DFT results

| formula | symmetry | system | functional | remark | result | measured |
|---|---|---|---|---|---|---|
| chalcopyrite zinc germanium diarsenide | - | (110) biaxial strain, ε = +2.4% | LC-ωPBE | - | calculated band gap 5.3 eV | unstrained ZnGeAs2 (I-42d): band gap 1.15 eV |
| ordered HgSe0.75Te0.25 | P3m1 | lattice parameters set to Cd4Se3Te values | HSE06 | - | calculated band gap 0.0 eV | - |
| Al3BP4 | R3m | - | PBEsol | - | minimum optical phonon frequency ω_min at the Γ point (imaginary modes negative) 78.77 cm^-1 | - |
| Pd4AgGaP | P4/mmm | - | PBEsol | - | minimum optical phonon frequency ω_min at the Γ point (imaginary modes negative) 78.11 cm^-1 | - |
| Lu3ScS4F4 | I4mm | - | r2SCAN | doubtful | reciprocal of the direction-averaged inverse hole effective mass 0.506 m_0 | - |
| TaWS2Se2 | P3m1 | (0001) biaxial strain, ε_∥ = +3%, ε_⊥ = 0 | LAK | - | density of states within about 0.2 eV of the Fermi energy 0.429 states/eV per atom | - |
| YAP (yttrium monoaluminate) | - | - | mBEEF | - | calculated band gap 6.4 eV | - |
| K2SnTaO6 | Fm-3m | - | PBEsol | doubtful | EPC constant λ 0.106; average distance an electron travels between collisions at 300 K 8.373 nm | - |
| RbScSnBr6 | P312 | - | PBEsol | - | formation energy -1.6 eV atom⁻¹ | - |
| LiPtIn2 | Fm-3m | - | PBEsol | - | volume per atom 17 A^3/atom | - |
| Be2Hg2SeS3 | Pm | - | r2SCAN | - | orientationally averaged electronic relative permittivity ε_r,∞ 6.910; mean long-wavelength refractive index 2.629 | - |
| Mo2IrRh | P4/mmm | - | revTPSS | - | density of states within about 0.4 eV of the Fermi energy 0.619 states/eV per atom | - |